r2SCAN+rVV10 run on rhombohedral Al₃O₃N (space group R3̄m) finished: formation energy = -2.8 eV/atom
HSE06 hybrid DFT run on cubic Yb₃Al₅O₁₂ (space group Ia3̄d) finished: formation energy = -3.3 eV/atom